Mo(CH2CHCHCH2)(CH2CHCCH2) on O/Mo(110) at an O precoverage of 8.0 atoms/nm² (simulation cell of 1.12 nm² in the surface plane) was studied in rev-vdW-DF2 (remark: the layer rearranges into a higher form than its reference, and a lower one may exist), where its shortest adsorbate-surface Mo-Mo bond length equals 2.57 angstrom, its minimum bond length from adsorbed-species carbon to surface molybdenum equals 2.27 angstrom, its minimum bond length from adsorbed-species hydrogen to surface molybdenum equals 1.94 angstrom, its r_max(Mo–C), adsorbate-internal bonds equals 2.35 angstrom, its max. C-C bond length (adsorbate) equals 1.50 angstrom and its C–H bond distance in the adsorbate equals 1.19 angstrom.